1T-hafnium disulphide (P-3m1), free-standing 2D crystal, N = 4 layers / r²SCAN+rVV10 / conduction band minimum below the vacuum level 5.24 eV
bismuth(III) telluride (R-3m), free-standing 2D crystal, N = 3 layers / HSE06 hybrid DFT / conduction band minimum below the vacuum level 4.41 eV [measured: Bi2Te3 (R-3m): electron affinity = 5.2 eV]